Simulation summary

We ran vdW-DF2 on Sn3Si5GeC3 (No. 8) (under biaxial strain of +3% in the (001) plane) and found that its E_strain is 19.75 meV atom⁻¹ and its mean in-plane stress (negative in compression) is 5.054 GPa.
We ran PBEsol+DMFT on Ag2MnInO4 (No. 12) and found that its long-time d-shell moment in the paramagnet (maximum over sites) is 3.916 μB and its largest equal-time local magnetic moment of any d shell is 3.990 μB.
We ran DFT (r2SCAN) on SrNiTeO6 (No. 149) and found that its mean atomic volume is 13 Å³/atom.
We ran DFT (PBEsol) on CSi9 (No. 82) and found that its lowest optical phonon frequency at Γ (imaginary shown as negative) is 179.5 cm-1.
When SnCd4Se5 (No. 82) (under biaxial strain of +1% in the (001) plane) is calculated with B3LYP, the theoretical direct band gap is 2.499 eV.
We ran hybrid DFT (HSE06) on In2GaBSbP3 (No. 25) and found that its theoretical energy gap is 1.0 eV.
We ran r²SCAN+rVV10 on Sr2Ga3Al5 (No. 115) and found that its mean atomic volume is 21 Å³/atom.
We ran PET-OMat-S (machine-learned potential) on LaCuAgGe2 (I-4m2) and found that its compression modulus is 85 GPa.
When PbTe (No. 136) (cell parameters taken from HgTe) is calculated with DFT (r2SCAN), the average nearest-neighbour interatomic distance is 2.812 Å and the Pb-site bond length averaged over the 4 nearest neighbours is 2.893 Å.
We ran DFT (PBEsol) on Cs2AgTaSe4 (Fddd) (+1% uniaxial strain along [010]) and found that its lowest optical phonon frequency at Γ (imaginary shown as negative) is 14.39 cm-1, its average high-frequency dielectric constant is 4.556 and its directionally averaged long-wavelength refractive index is 2.134.
We ran r²SCAN+SOC on IrAl (Pm) and found that its mean atomic volume is 14 Å³/atom.
We ran PET-OMat-S (machine-learned potential) on Sc2Ni5RhB4 (No. 65) and found that its Debye characteristic temperature from elastic data is 609.1 K.
When Rb2LiTlI4 (No. 10) is calculated with SevenNet-0+D3(BJ) (machine-learned potential), the lowest optical phonon frequency at Γ (imaginary shown as negative) is -90.65 cm-1.
When RbAgH2I4 (I222) is calculated with DFT (r2SCAN), the lowest optical phonon frequency at Γ (imaginary shown as negative) is 20.41 cm-1, the average high-frequency dielectric constant is 3.718 and the directionally averaged long-wavelength refractive index is 1.928.
When HgZn2Te3 (No. 156) (applied [1-100]–[11-20] shear of +2.4%) is calculated with Stillinger-Weber (force field) (remark: without LO-TO splitting), the highest-frequency Γ mode without LO–TO splitting is 271 cm-1.
We ran r²SCAN+D4 on NaZn2AlSe3S (Cm) (remark: doubtful) and found that its harmonic average of the effective mass of holes over crystal directions is 0.949 m0.
When Zr3VO (No. 221) is calculated with DFT (r2SCAN), the mean atomic volume is 17 Å³/atom.
When ZrTiVS6 (P3m1) is calculated with HSE06+D3(BJ), the near-Fermi-level density of states (DOS, window half-width ≈ 0.2 eV) is 0.026 states/eV per atom, the spin polarisation of the electronic states near the Fermi level is 48.25 % and the highest spin moment of any atom is 1.156 μB.
We ran WC on Ca2SnTe3 (No. 71) (uniaxial strain ε = -2% along [010]) and found that its theoretical direct band gap is 1.158 eV.
We ran DFT (PBEsol) on PbSc2SnO6 (No. 146) and found that its ΔHf is -2.5 eV atom⁻¹.
We ran DFT (r2SCAN) on YInSTe (No. 160) and found that its lowest optical phonon frequency at Γ (imaginary shown as negative) is 55.35 cm-1 and its lattice thermal conductivity κL along c at 300 K is 0.745 W/mK.
We ran revTPSS on La3HfSc2Ga6 (No. 65) (remark: doubtful: it includes the strain energy of another functional's geometry) and found that its ΔHf is -0.6 eV atom⁻¹.
When MoCuAl2 (No. 123) is calculated with HISS, the compression modulus is 162 GPa.
When In5GaP4Sb2 (No. 21) is calculated with DFT-LDA (remark: doubtful: it includes the strain energy of another functional's geometry), the ΔHf is -0.1 eV atom⁻¹.
We ran DFT-LDA on Cs2PtS2 (No. 71) and found that its ΔHf is -1.1 eV atom⁻¹.
We ran HISS+SOC on MgNa2SnTe4 (No. 82) (remark: doubtful: it relaxed to a cell whose proportions differ from the given one's by over 8%) and found that its theoretical direct band gap is 2.413 eV and its harmonic average of the effective mass of holes over crystal directions is 0.471 m0.
We ran DFT (r2SCAN) on ZrCr5Ga2 (No. 115) and found that its mean atomic volume is 13 Å³/atom.
When LaNi2Mg (No. 166) is calculated with vdW-DF-C09, the ΔHf is -0.1 eV atom⁻¹.
We ran hybrid DFT (HSE06) on Sc2CoGa (P4/mmm) and found that its near-Fermi-level density of states (DOS, window half-width ≈ 0.4 eV) is 0.346 states/eV per atom, its spin polarisation of the electronic states near the Fermi level is 16.49 % and its highest spin moment of any atom is 1.777 μB.
We ran SCAN on In2PTe (No. 123) and found that its near-Fermi-level density of states (DOS, window half-width ≈ 0.4 eV) is 0.261 states/eV per atom.
When CaY2AlO (No. 123) is calculated with LAK, the near-Fermi-level density of states (DOS, window half-width ≈ 0.2 eV) is 0.417 states/eV per atom.
We ran PET-OMAD-S (machine-learned potential) on La2Ge2Se (R-3m) (at 4 GPa) (remark: without LO-TO splitting) and found that its highest-frequency Γ mode without LO–TO splitting is 219 cm-1.